Within r2SCAN on HSE06 geometries, substitutional Sc on the Mg site paired with substitutional Ga on the Mg site in rock salt magnesium monoxide (charge -1, spin 1/2, about C2v symmetry, nucleus: Sc with 6 O at 2.15 to 2.32 Å, part of the defect and with the most spin) is found to have a net spin within the atom's Voronoi cell of 0.653 electrons.
Substitutional Si on the Al site paired with substitutional Si on the Al site in theta-aluminum(III) oxide (charge -1, spin 1/2, on the Al site with 4 O at a mean 1.77 Å and the Al site with 6 O at a mean 1.93 Å, about Cs symmetry, nucleus: Si with 3 O at 1.62 to 1.66 Å and 1 Si at 2.23 Å, part of the defect, 2.23 Å from the atom with the most spin) was studied in PBEsol on HSE06 geometries (remark: this charge is never the stable one), where its net spin within the atom's Voronoi cell equals 0.061 electrons.
Ag at a substitutional site in cubic diamond (carbon) (charge +1, spin 1, about C3v symmetry, nucleus: Ag with 12 C at 1.89 to 2.59 Å, part of the defect, 1.89 Å from the atom with the most spin) was studied in r2SCAN on HSE06 geometries, where its net spin within the atom's Voronoi cell equals 0.300 electrons.
Within r2SCAN on HSE06 geometries, Ge at a substitutional site paired with Au at a substitutional site in c-elemental silicon (charge +1, spin 1, about Cs symmetry, nucleus: Si with 4 Si at 2.35 to 2.36 Å, 5.95 Å from the atom with the most spin, mean of 2 alike) (remark: the ground state is unsure) is found to have a net spin within the atom's Voronoi cell of 0.035 electrons.
Within DD-PBE0 on HSE06 geometries, a Rh interstitial in beta-trisilicon tetranitride (charge +2, spin 1/2, about Ci symmetry, nucleus: Si with 4 N at 1.72 to 1.76 Å, 3.5 Å from the atom with the most spin, mean of 2 alike) is found to have a net spin within the atom's Voronoi cell of 0.002 electrons.
Substitutional W on the Ga site in cubic gallium monophosphide (charge +1, spin 1, about Td symmetry, nucleus: Ga with 4 P at 2.35 to 2.40 Å, 3.89 Å from the atom with the most spin, mean of 12 alike) was studied in PBEsol on HSE06 geometries, where its net spin within the atom's Voronoi cell equals 0.026 electrons.
Within r2SCAN on HSE06 geometries, substitutional Ti on the Hf site paired with substitutional Si on the Hf site in orthorhombic hafnium(IV) oxide in Pca2₁, orthorhombic (charge +1, spin 1/2, about C1 symmetry, nucleus: Si with 6 O at 1.77 to 1.86 Å, part of the defect, 1.83 Å from the atom with the most spin) (remark: a lower, rearranged state exists; the electron may be partly the host's own) is found to have a net spin within the atom's Voronoi cell of -0.013 electrons.
Within hybrid DFT (HSE06), substitutional Cr on the B site in c-boron nitride (charge -1, spin 2, about Cs symmetry, nucleus: Cr with 4 N at 1.84 to 1.87 Å, part of the defect and with the most spin) is found to have a net spin within the atom's Voronoi cell of 3.273 electrons, a PAW-sphere s spin population of the atom of 0.027 electrons, a p-orbital spin population in the atom's PAW sphere of 0.113 electrons and an integrated d spin density inside the atomic PAW sphere of 3.145 electrons.